First-principles data

r2SCAN+rVV10 predicts that YAuS2 (space group R-3m) has an electron mass (in the ab plane) of 0.59 m_e and an electron mass (along c) of 0.66 m_e.

r2SCAN+U+rVV10 gives Na6TiBr8 (space group R-3m) an electron mass (in the ab plane) of 8.8 m_e and an electron mass (along c) of 27 m_e.

r2SCAN+rVV10 predicts that LiCaYBr6 (space group P-31c) has an electron mass (in the ab plane) of 1.4 m_e and an electron mass (along c) of 2.8 m_e.

r2SCAN+rVV10 predicts that C11H11NO6 (space group P-1) has an electron mass (at 2° from a) of 8.0 m_e.

r²SCAN predicts that Li2PdNpO6 (space group R3) has an electron mass (in the ab plane) of 2.4 m_e and an electron mass (along c) of 1.1 m_e.

r²SCAN gives BaSr2TeO6 (space group P21/c) an electron mass (along b) of 0.47 m_e, an electron mass (at 3° from a) of 0.51 m_e and an electron mass (at 3° from the normal to the ab plane) of 0.55 m_e.

r2SCAN+rVV10 predicts that C6H7IO3 (space group P2_1) has an electron mass (normal to the ab plane) of 1.4 m_e, an electron mass (along a) of 7.2 m_e and an electron mass (along b) of 9.0 m_e.

r2SCAN+rVV10 gives Y2Se3 (space group C2/m) an electron mass (along [101]) of 0.32 m_e, an electron mass (along b) of 0.35 m_e and an electron mass (along [10−1]) of 0.75 m_e.

r2SCAN+rVV10 predicts that RbYSeS (space group P63mc) has an electron mass (in the ab plane) of 0.54 m_e and an electron mass (along c) of 0.68 m_e.

r2SCAN+rVV10 gives K5Pb3As3 (space group Pnma) an electron mass (along a) of 0.50 m_e, an electron mass (along b) of 0.68 m_e and an electron mass (along c) of 1.8 m_e.

r2SCAN+U gives Ra2TiTaO6 (space group I4/mmm) an electron mass (in the ab plane) of 1.0 m_e and an electron mass (along c) of 0.46 m_e.

r²SCAN gives TbB3O6 (space group Pbcn) an electron mass (along c) of 0.81 m_e, an electron mass (along b) of 1.3 m_e and an electron mass (along a) of 1.5 m_e.